crystal  space group  functional  result  expt.
triclinic Lu2(NO2)Cl5  P1, #1  rev-vdW-DF2  density 3.95 g/cc; ΔE vs. competing phases 91 meV per atom  -
Rh4As  Cmmm  r²SCAN  density 10.85 g/cc; ΔE vs. competing phases 195 meV per atom; cohesion energy 5.05 eV atom⁻¹; DOS(E_F) 1.20 per eV per atom  -
CsHf2O3(OH)3  R3  r²SCAN  density 5.67 g/cc; ΔE vs. competing phases 72 meV per atom; cohesion energy 5.60 eV atom⁻¹  -
CsCdNbTe4  I-4  r²SCAN  density 4.94 g/cc; ΔE vs. competing phases 48 meV per atom; cohesion energy 3.15 eV atom⁻¹  -
orthorhombic MgZnTe2  Pmn2_1, #31  r2SCAN+rVV10  density 4.67 g/cc; ΔE vs. competing phases 16 meV per atom; cohesion energy 2.89 eV atom⁻¹  -
orthorhombic Ca2Pt2Ge  Immm, #71  GGA-PBE  density 8.38 g/cc; ΔE vs. competing phases 31 meV per atom; cohesion energy 4.64 eV atom⁻¹; DOS(E_F) 0.48 per eV per atom  -
trigonal NaLiSi2C4  P3m1, #156  r²SCAN  density 1.68 g/cc; ΔE vs. competing phases 478 meV per atom; cohesion energy 5.00 eV atom⁻¹  -
MgHg2Cd2Te5  I-4m2  r²SCAN  density 6.11 g/cc; ΔE vs. competing phases 1 meV per atom; cohesion energy 2.13 eV atom⁻¹  -
BaSb2O6  P-31m  r²SCAN  density 5.56 g/cc; ΔE vs. competing phases -155 meV per atom; cohesion energy 4.76 eV atom⁻¹  -
orthorhombic BaAg2Tl  Pmma, #51  GGA-PBEsol  density 8.74 g/cc; DOS(E_F) 0.57 per eV per atom  -
NaBa2BiO  P4/mmm  r2SCAN+rVV10  density 6.01 g/cc; ΔE vs. competing phases 13 meV per atom; cohesion energy 3.90 eV atom⁻¹  -
orthorhombic K2PtS2  Immm, #71  r2SCAN+rVV10  density 4.74 g/cc; ΔE vs. competing phases -120 meV per atom; cohesion energy 3.94 eV atom⁻¹  -
orthorhombic LaRhH3  Cmcm, #63  r²SCAN  density 6.93 g/cc; ΔE vs. competing phases 0 meV per atom; cohesion energy 3.91 eV atom⁻¹; DOS(E_F) 0.10 per eV per atom  -
Sr4Cu3Zn  P-6m2  r²SCAN  density 3.94 g/cc; cohesion energy 2.65 eV atom⁻¹  -
KCuP2Se5  P21/c  r2SCAN+rVV10  density 4.06 g/cc; ΔE vs. competing phases -21 meV per atom; cohesion energy 3.29 eV atom⁻¹  -
rock-salt BaSe  Fm-3m  r2SCAN+rVV10  density 4.98 g/cc; ΔE vs. competing phases -340 meV per atom; cohesion energy 4.86 eV atom⁻¹  density 5.02 g/cm³ (cubic, 298 K), cohesive energy 800 kJ/mol (heats of formation)
tetragonal LiSr2ReN4  I-4, #82  GGA-PBE  density 5.67 g/cc; ΔE vs. competing phases 151 meV per atom; cohesion energy 4.91 eV atom⁻¹  -
hexagonal antiperovskite Ba3SbN  P63/mmc  r2SCAN+rVV10  density 5.59 g/cc; ΔE vs. competing phases -148 meV per atom; cohesion energy 3.99 eV atom⁻¹  -
rhombohedral Na4BaBi2  R-3m, #166  r²SCAN  density 4.63 g/cc; ΔE vs. competing phases 13 meV per atom; cohesion energy 2.25 eV atom⁻¹  -
monoclinic Li3(N3)Cl2  C2/m, #12  r²SCAN  density 1.97 g/cc; ΔE vs. competing phases 36 meV per atom  -
Li3NiF4  I4/mmm  r2SCAN+U  density 3.46 g/cc; ΔE vs. competing phases 260 meV per atom  -
kesterite Cu2ZnSnSe4  I-4  r²SCAN  density 5.63 g/cc; ΔE vs. competing phases 6 meV per atom; cohesion energy 3.30 eV atom⁻¹  density 5.68 g/cm³ (tetragonal, experimental)
wolframite-type ScNbO4  P2/c  r²SCAN  density 4.80 g/cc; ΔE vs. competing phases -54 meV per atom; cohesion energy 7.00 eV atom⁻¹  -
hexagonal AgI  P6_3mc, #186  r2SCAN+rVV10  density 6.13 g/cc; ΔE vs. competing phases -96 meV per atom; cohesion energy 2.58 eV atom⁻¹  AgI (iodyrite, P63mc): density 5.68 g/cm³; AgI (phase not stated): cohesive energy 108 kcal/mol
K2Na2BaSb2  R3m  r2SCAN+rVV10  density 3.39 g/cc; ΔE vs. competing phases 48 meV per atom; cohesion energy 2.45 eV atom⁻¹  -
monoclinic Li3Mg4TaO8  Cm, #8  r²SCAN  density 4.81 g/cc; ΔE vs. competing phases 38 meV per atom; cohesion energy 5.45 eV atom⁻¹  -
tetragonal HgF2  P4_2/mnm, #136  r²SCAN  density 7.91 g/cc; ΔE vs. competing phases 50 meV per atom; cohesion energy 2.30 eV atom⁻¹  HgF2 (Fm-3m): cohesive energy 2.25 eV per atom (heats of formation)
orthorhombic AcF3  Pmmn, #59  r²SCAN  density 8.59 g/cc; ΔE vs. competing phases 65 meV per atom; cohesion energy 6.05 eV atom⁻¹  AcF3 (hexagonal, P-3c1): density 7.88 g/cm³ (298 K)
hexagonal LaIr3In2  P6/mmm, #191  r²SCAN  density 13.04 g/cc; ΔE vs. competing phases 145 meV per atom; cohesion energy 5.40 eV atom⁻¹; DOS(E_F) 0.72 per eV per atom  -
trigonal Sc2MoO6  P321, #150  r2SCAN+U  density 4.47 g/cc  -
tetragonal ZnI2  I-42d, #122  r2SCAN+rVV10  density 4.90 g/cc; ΔE vs. competing phases -167 meV per atom; cohesion energy 2.20 eV atom⁻¹  ZnI2 (I41/acd): density 4.736 g/cm³ (298 K), cohesive energy 1.91 eV per atom (heats of formation)
trigonal NiAlSi2  P3m1, #156  r²SCAN  density 3.83 g/cc; ΔE vs. competing phases 24 meV per atom; cohesion energy 4.77 eV atom⁻¹; DOS(E_F) 0.26 per eV per atom  -